Simulation summary

Formula  Symmetry  Case  Theory  Remark  Result
MnFe₇Pt₃Ni₃  P4mm  substitutional Zn impurity at the Fe site (site 6 of 7), with 7.14% zinc  DFT-PBEsol  -  density of electronic states g(E) within roughly 0.4 eV on either side of the Fermi level 0.951 states/eV per atom; spin polarization near the Fermi level -33.71 %; cell spin magnetic moment 47.27 μ_B; maximum site-projected spin moment 2.980 μ_B
CrRhNi₂  P4/mmm  substitutional vanadium impurity at the Cr site, site fraction 1/8  DFT-PBEsol  -  density of electronic states g(E) within roughly 0.4 eV on either side of the Fermi level 1.202 states/eV per atom; spin polarization near the Fermi level 47.65 %; cell spin magnetic moment 10.41 μ_B; maximum site-projected spin moment 1.869 μ_B
Cu₂ZnAlTe₄  I4̄2m  substitutional S impurity at the Te site, site fraction 1/16  r²SCAN+D3(BJ)-ATM  -  density of electronic states g(E) within roughly 0.4 eV on either side of the Fermi level 0.434 states/eV per atom
WRu₂Zn  Fm3̄m  neutral W vacancy, periodic cell with 32 atoms  r²SCAN+D3(BJ)  -  density of electronic states g(E) within roughly 0.4 eV on either side of the Fermi level 0.480 states/eV per atom
Nb₄Ir₃Rh  Pmmm  -  DFT-PBEsol  -  density of electronic states g(E) within roughly 0.4 eV on either side of the Fermi level 0.812 states/eV per atom
Ni₆AuAg₃In₂  P3m1  neutral interstitial Au, periodic cell with 36 atoms  MGGAC  -  density of electronic states g(E) within roughly 0.4 eV on either side of the Fermi level 0.866 states/eV per atom
Sr₃BiO₆  R3̄  neutral Sr-on-Bi antisite defect (site 2 of 2), periodic cell with 40 atoms  DFT-r2SCAN  -  density of electronic states g(E) within roughly 0.4 eV on either side of the Fermi level 1.146 states/eV per atom
RuNi₃InSi₇  P1  near configuration  rev-vdW-DF2  -  density of electronic states g(E) within roughly 0.4 eV on either side of the Fermi level 0.293 states/eV per atom
Sr₂CaPt₆PdB₂  P1̄  neutral Sr vacancy, periodic cell with 36 atoms  v2-sregTM  -  density of electronic states g(E) within roughly 0.4 eV on either side of the Fermi level 0.298 states/eV per atom
Y₂BiO₂  I4/mmm  substitutional Hf impurity at the Y site, with 10% hafnium  DFT-HSE06  -  density of electronic states g(E) within roughly 0.4 eV on either side of the Fermi level 0.108 states/eV per atom
Hf₅Co₂Au  I4/mcm  -  HSEsol  -  density of electronic states g(E) within roughly 0.4 eV on either side of the Fermi level 0.669 states/eV per atom
Ca4Mg  I4/m  neutral Ca vacancy, 25-atom cell  SG4  -  density of electronic states g(E) within roughly 0.4 eV on either side of the Fermi level 1.157 states/eV per atom
La₄Ga₃Al  Pmm2  -  DFT-r2SCAN  -  density of electronic states g(E) within roughly 0.4 eV on either side of the Fermi level 0.908 states/eV per atom
V₈AlGe₂  C2/m  -  r²SCAN+D3(BJ)-ATM  -  density of electronic states g(E) within roughly 0.4 eV on either side of the Fermi level 0.753 states/eV per atom
PuH₂  Fm3̄m  substitutional W impurity at the Pu site, site fraction 1/8  DFT-PBEsol  not the ground state  density of electronic states g(E) within roughly 0.4 eV on either side of the Fermi level 1.546 states/eV per atom; spin polarization near the Fermi level 85.63 %; cell spin magnetic moment 39.78 μ_B; maximum site-projected spin moment 4.304 μ_B
SrMg₄Ge₃  P4/mmm  -  DFT-HSE06  -  density of electronic states g(E) within roughly 0.4 eV on either side of the Fermi level 0.116 states/eV per atom
MgRh₄In₃  I4/mmm  neutral In-on-Mg antisite defect, periodic cell with 32 atoms  DFT-PBEsol  -  density of electronic states g(E) within roughly 0.4 eV on either side of the Fermi level 0.319 states/eV per atom
Ba₄PtAg₂  P1̄  -  DFT-HSE06  -  density of electronic states g(E) within roughly 0.4 eV on either side of the Fermi level 0.515 states/eV per atom
TaNi₄Cu  F4̄3m  -  r²SCAN+SOC  -  density of electronic states g(E) within roughly 0.4 eV on either side of the Fermi level 0.681 states/eV per atom
HfMoZr₄N₆  Pm  -  DFT-HSE06  -  density of electronic states g(E) within roughly 0.4 eV on either side of the Fermi level 0.250 states/eV per atom; G_Hill 159.6 GPa; E_VRH 402.0 GPa; Γ-point frequency of the computational cell's topmost phonon branch 570.0 cm^-1; Poisson's ratio (Hill) 0.260; longitudinal sound velocity vl (polycrystalline) 7.515 km s⁻¹
Sc₉Al₃N₂  P3̄m1  -  AM05  -  density of electronic states g(E) within roughly 0.4 eV on either side of the Fermi level 0.769 states/eV per atom
Ti₄RuNi₃  P4/mmm  -  GAM  -  density of electronic states g(E) within roughly 0.4 eV on either side of the Fermi level 1.285 states/eV per atom
CaPd₄Al₆  P6̄m2  -  DFT-PBEsol  -  density of electronic states g(E) within roughly 0.4 eV on either side of the Fermi level 0.359 states/eV per atom
Ta₃WMo₂N₄  P4mm  neutral Mo vacancy (5-fold site), periodic cell with 40 atoms  WC  -  density of electronic states g(E) within roughly 0.4 eV on either side of the Fermi level 0.384 states/eV per atom
ZrPtGe  Pnma  -  v2-sregTM  -  density of electronic states g(E) within roughly 0.4 eV on either side of the Fermi level 0.281 states/eV per atom
HfZrVTe₄Se₂  P1  -  rVV10  -  density of electronic states g(E) within roughly 0.4 eV on either side of the Fermi level 0.524 states/eV per atom; spin polarization near the Fermi level 53.83 %; maximum site-projected spin moment 1.557 μ_B; mixing energy relative to HfZrVTe₆ and HfZrVSe₆ in the R3 structure 7.057 meV/atom
GaAl₅  P3̄m1  neutral Ga vacancy, periodic cell with 24 atoms  TM  -  density of electronic states g(E) within roughly 0.4 eV on either side of the Fermi level 0.399 states/eV per atom
Ca₆FeN₅  P6₃/mcm  neutral Fe-on-Ca antisite defect, periodic cell with 24 atoms  DFT-r2SCAN  doubtful: the cells may differ in a second way, such as a distortion that only some of them made, so their differences needn't come from the stated change  density of electronic states g(E) within roughly 0.4 eV on either side of the Fermi level 0.152 states/eV per atom
LaYCd₆  P4/mmm  -  DFT-PBEsol  -  density of electronic states g(E) within roughly 0.4 eV on either side of the Fermi level 0.370 states/eV per atom; G_Hill 24.73 GPa; E_VRH 65.84 GPa; elastic constant C11 105.1 GPa; elastic constant C12 35.39 GPa; elastic constant C13 55.09 GPa
YbBi2O4I  P4/mmm  neutral Yb vacancy, 32-atom cell  HISS  -  density of electronic states g(E) within roughly 0.4 eV on either side of the Fermi level 0.463 states/eV per atom
LuAgSn  P6̄2m  substitutional Au impurity at the Ag site, with 16.7% gold  optB86b-vdW  -  density of electronic states g(E) within roughly 0.4 eV on either side of the Fermi level 0.201 states/eV per atom
Ti₃VC₂N₂  P4/mmm  substitutional Nb impurity at the vanadium site, site fraction 1/4  DFT-r2SCAN  -  density of electronic states g(E) within roughly 0.4 eV on either side of the Fermi level 0.405 states/eV per atom